| Compound | Symmetry | System | Method | Remark | Work function φ [eV] |
|---|---|---|---|---|---|
| Ta8Pd | - | (100) film, about 10 Å thick, with V for the outermost Ta | r2SCAN | doubtful | 3.55 |
| calcium rhodium indium germanide (Ca$_3$RhIn$_3$Ge$_2$) | - | (10$\bar{1}$0) surface slab, about 13 Å thick (on the ordered crystal's own axes), with Sr for the outermost Ca | HSE06 | - | 2.76 |
| YIrBi intermetallic | P$\bar{6}$2m, #189 | (10$\bar{1}$0) slab, 19.7 Å film | r²SCAN+SOC | - | 3.24 |
| CoPtNi$_2$ intermetallic | I4/mmm, #139 | (100) slab, 9.0 Å film | PBEsol | - | 5.09 |